Simulation summary

## pristine TiN(100), ordered monolayer of the carboxylic acid C13H23F3O2 (R-COOH → RCOO* + ½ H2, R = 12,12,12-trifluorododecyl), coverage 3.74 molecules nm⁻², 1 per surface cell
rev-vdW-DF2 results
remark: this kind of calculation missed its lab check; such tilts were far too large
tail-group tilt (from surface normal): 49 deg

## amorphous oxide with a metal composition of In:Ga:Zn = 5:1:3, O vacancy holding one H (charge 0; as H on metal; the missing O was bonded to 1 Ga and 2 Zn; nearest metals Zn at 1.6 Å, Zn at 2.0 Å, Ga at 2.3 Å, In at 3.1 Å and Ga at 3.4 Å)
HSE06 results
remark: not checked against measurements; a learned potential made the glass; it may ionize in a larger cell
energy with respect to the mean of the two adjacent charge states (positive means this state is never stable): 1.09 eV

## cluster of 4 tungsten atoms on the (101) face of α-cristobalite SiO2 bearing 4.9 silicon-bound CH3 groups per square nanometer
r²SCAN+rVV10 results
remark: this method missed its lab check; reactions weren't searched for, so a lower one may exist
relative energy of the surface-bond-cleaving geometry versus the lowest-lying intact geometry: -1.50 eV

## GaAs, complex formed by a Be-on-Ga substitution and an As vacancy defect (Be_Ga–Vac_As), total magnetic moment 0 μB for q = 0 and 1 μB for q = -1, metastable configuration at q = 0
HSE06 results
remark: one charge is never the lowest (negative U)
ΔQ (0/-1): 5.48 amu^½ Å
largest atomic displacement between the 0 and -1 charge states: 0.60 Å

## N-on-O substitutional defect near the amorphous Al2O3/amorphous In3GaZn2O8 heterointerface, a-In3GaZn2O8 side of interface 1, d = 6.9 Å
HSE06 results
remark: one site in one model; a metastable level; the glass itself may hold the carrier; includes a wider rearrangement of the stack; this method missed its lab check
(+3/+2) charge transition level above the VBM of amorphous In3GaZn2O8: 1.85 eV
(+2/+1) charge transition level above the VBM of amorphous In3GaZn2O8: 1.94 eV
(+1/0) charge transition level above the VBM of amorphous In3GaZn2O8: 2.16 eV

## β-Ga2O3 in C2/m, complex formed by a Hf-on-Ga substitution and a Li-on-Ga substitution (Hf_Ga–Li_Ga), charge +1, spin 1, on the Ga site with 4 O at a mean 1.84 Å and the Ga site with 6 O at a mean 2.00 Å, about C1 symmetry, nucleus: Hf with 6 O at 2.02 to 2.15 Å, part of the defect, 4.85 Å from the atom with the most spin
HSE06 results
net spin within the atom's Voronoi cell: 0.000 electrons

## reduced-density amorphous InGaZnO4 (ρ = 5.24 g cm⁻³), In atom (neighbours O at 2.07, 2.08 and 2.15 Å; nearest metal Ga at 2.93 Å; 1.99 Å from the defect) with the most spin in its sphere at an O vacancy with one H 2.5 Å away (charge 0; as H on metal; the missing O was bonded to 1 In, 1 Ga and 1 Zn; the metals nearest to the vacant site are In at 2.0 Å, Zn at 2.2 Å, In at 2.6 Å, Ga at 3.1 Å and Zn at 3.1 Å)
LAK on r²SCAN geometries results
remark: a learned potential made the glass; this form is never the stable one in HSE06
s-orbital spin population in the atom's PAW sphere: 0.142 electrons
p-projected spin density integrated over the atomic PAW sphere: 0.126 electrons
d spin density integrated over the atom's PAW sphere: -0.006 electrons

## the gas-phase ion-pair formation e⁻ + VO(OEt)3 → VO(OEt)2⁻ + OEt⁺ (rearranged) + e⁻
B2GP-PLYP-D3(BJ)//ωB97X-D3(BJ) results
remark: not checked against measurements
thermochemical reaction threshold ΔE(0 K): 9.52 eV

## decomposition of adsorbed SiHCl3 to adsorbed SiCl3 and adsorbed H on silicon-terminated Mo3Si(110) with 8.9 preadsorbed silicon atoms per square nanometer, slab area 1.35 × 10⁻¹⁴ cm² per cell
rev-vdW-DF2 results
TS Si···H distance (bond cleavage): 1.60 Å
magnitude of the TS imaginary frequency with the slab atoms held fixed: 85 cm-1
q_ads(TS), net Bader charge: -0.19 e
zero-point energy contribution to the forward activation barrier: -0.05 eV

## plasma-free, thermal ALD of TiSi2 on the Si-terminated (111) face of its C54 polymorph, dosing TiCl4 before Si2H6, doses: 10 Pa for 2 s then 100 Pa for 10 s, with 5 s purges
a mean-field microkinetic model on optB88-vdW//rev-vdW-DF2 (worse than guessing on published processes) results
remark: this model missed its lab check; some by-products' volatility is assumed; saturation is unsure, as dense layers rebuild the surface; no growth of TiSi2; that may be false, as this functional puts deposition too far uphill
net Si GPC at 400 °C: 0.012 atoms/nm²
net Ti GPC at 400 °C: 0.0060 atoms/nm²

## A-La2O3, complex formed by an Al-on-La substitution and a N-on-O substitution (Al_La–N_O), charge +4, at a 4-fold site of O, C1 symmetry, atom: the defect's Al, with 3 O, 1 N and 1 La as neighbours
r²SCAN results
highest single-atom vibrational wavenumber with all other atoms frozen: 570 cm-1
Einstein wavenumber along the intermediate principal axis (all other atoms fixed): 518 cm-1
lowest principal Einstein frequency of the atom with the rest of the lattice held fixed: 447 cm-1

## pristine ZrN(100), ordered monolayer of the amine C4H11N (R-NH2 → RNH2*, R = butyl), coverage 3.18 molecules nm⁻², 1 per surface cell
BEEF-vdW on rev-vdW-DF2 geometries results
remark: not checked against measurements
energy of reaction per attached molecule starting from the unfunctionalised substrate and the gas (negative if downhill): -0.96 eV
substrate work function before coating: 2.70 eV